Computed values

clean Cu(111), Si(NCO)4 adsorbed on a full inhibitor layer of butanethiol (bound by BuSH → C4H9S* + ½ H2; 6.1 per nm²), at a gas pressure of 10 Pa, in a 1.48 nm² simulation cell / transition-state theory on r²SCAN+rVV10 (remark: not checked against measurements; with estimated vibrations) / log10(θ) at adsorption-desorption equilibrium for the intact molecule, 250 °C, reactions ignored -10.7
clean Ru(10-10), bis(ethylcyclopentadienyl)ruthenium adsorbed, at a gas pressure of 10 Pa, in a 0.92 nm² simulation cell / transition-state theory on optB88-vdW//r²SCAN+rVV10 (remark: not checked against measurements; crowded by its periodic images; its electronic state is in doubt; r2SCAN+rVV10's magnetism here may be an artefact; the adsorbed molecule has a nearly broken bond) / log10(θ) at adsorption-desorption equilibrium for the intact molecule, 250 °C, reactions ignored 0.0
tungsten (110) surface with an ordered (2×1) oxygen adlayer in three-fold hollows at half-monolayer coverage, tetrakis(dimethylamido)hafnium adsorbed on a full inhibitor layer of butanethiol (bound by BuSH → C4H9S* + ½ H2; 5.3 per nm²), at a gas pressure of 10 Pa, in a 1.70 nm² simulation cell / transition-state theory on r²SCAN+rVV10 (remark: not checked against measurements; with estimated vibrations) / log10(θ) at adsorption-desorption equilibrium for the intact molecule, 250 °C, reactions ignored -9.9
clean TiN(100) surface, Mo(CO)6 adsorbed on a full inhibitor layer of benzenethiol (bound by PhSH → C6H5S* + ½ H2; 2.8 per nm²), less one molecule per cell,, at a gas pressure of 10 Pa, in a 1.78 nm² simulation cell / transition-state theory on optB88-vdW//r²SCAN+rVV10 (remark: not checked against measurements; its electronic state is in doubt; with estimated vibrations) / log10(θ) at adsorption-desorption equilibrium for the intact molecule, 250 °C, reactions ignored -4.3
a-HfO2 (6.7 OH/nm²), tetrakis(dimethylamido)hafnium adsorbed on a full inhibitor layer of phenylphosphonic acid (bound by PhPO3H2 + OH* → PC6H5O3* + H* + H2O; 3.3 per nm²), less one molecule per cell,, at a gas pressure of 10 Pa, in a 1.19 nm² simulation cell / transition-state theory on optB88-vdW//r²SCAN+rVV10 (remark: not checked against measurements; one patch of a glass that a learned potential made; with estimated vibrations) / log10(θ) at adsorption-desorption equilibrium for the intact molecule, 250 °C, reactions ignored -4.5
methylated amorphous SiO2 (a model of SiOCH), with 2.8 Si-CH3 and 1.4 OH per nm², carrying the product of O-H* + CoCp(CO)2 → O-Co(CO)2* + CpH, H2 adsorbed, at a gas pressure of 10 Pa, in a 1.45 nm² simulation cell / transition-state theory on rev-vdW-DF2//r²SCAN+rVV10 (remark: not checked against measurements; a structure isn't fully relaxed; one patch of a glass that a learned potential made; the slab may have a lower form) / log10(θ) at adsorption-desorption equilibrium for the intact molecule, 250 °C, reactions ignored -9.4
a-Al2O3 (7.2 OH/nm²), Mo(CO)6 adsorbed on a full inhibitor layer of trimethoxy(phenyl)silane (bound by SiPh(OMe)3 + H* → SiC8H11O2* + CH4O; 1.8 per nm²), at a gas pressure of 10 Pa, in a 1.11 nm² simulation cell / transition-state theory on HSE06-D3(BJ)//r²SCAN+rVV10 (remark: not checked against measurements; one patch of a glass that a learned potential made; the slab has a lower form; with estimated vibrations) / log10(θ) at adsorption-desorption equilibrium for the intact molecule, 250 °C, reactions ignored -7.4
molybdenum (110) surface with an ordered (2×1) oxygen adlayer in three-fold hollows at half-monolayer coverage, bis(ethylcyclopentadienyl)ruthenium adsorbed on a full inhibitor layer of (dimethylamino)trimethylsilane (bound by SiMe3(NMe2) → SiC3H9* + C2H6N*; 1.1 per nm²), at a gas pressure of 10 Pa, in a 1.82 nm² simulation cell / transition-state theory on r²SCAN+rVV10 (remark: not checked against measurements; with estimated vibrations) / log10(θ) at adsorption-desorption equilibrium for the intact molecule, 250 °C, reactions ignored -6.3
bare (010) surface plane of NiSi (Pnma indexing, shortest cell edge along b), tetrakis(dimethylamido)hafnium adsorbed on a full inhibitor layer of butanethiol (bound by BuSH → C4H9S* + H*; 4.4 per nm²), at a gas pressure of 10 Pa, in a 1.13 nm² simulation cell / transition-state theory on optB88-vdW//r²SCAN+rVV10 (remark: not checked against measurements; crowded by its periodic images; the slab has a lower form; with estimated vibrations) / log10(θ) at adsorption-desorption equilibrium for the intact molecule, 250 °C, reactions ignored -6.1
bare CoSi2(111), ending in a Si-Co-Si trilayer, HfCl4 adsorbed on a full inhibitor layer of (dimethylamino)trimethylsilane (bound by SiMe3(NMe2) → SiC5H14N* + H*; 2.7 per nm²), 1.10 nm² cell, gas at 10 Pa / transition-state theory on r²SCAN+rVV10 (remark: not checked against measurements; with estimated vibrations) / log10(θ) at adsorption-desorption equilibrium for the intact molecule, 250 °C, reactions ignored -10.0